At the RS-DDH level, C7H8N4S in P21 shows a calculated band gap of 4.90 eV.